Simulation summary

r2SCAN run on K₂Y₄Cu₄Se₉ (potassium yttrium copper selenide) (C2/m) finished: isochoric specific heat capacity (298 K) = 0.327 kJ/(kg K)
r2SCAN run on Ag₂MgTiS₄ (silver magnesium titanium sulfide) (I4̄) finished: isochoric specific heat capacity (298 K) = 0.433 kJ/(kg K)
r2SCAN run on BaAg₂F₈ (barium silver fluoride) (I4̄) finished: isochoric specific heat capacity (298 K) = 0.464 kJ/(kg K)
r2SCAN run on RbGa3 (I-4m2) finished: isochoric specific heat capacity (298 K) = 0.327 kJ/(kg K)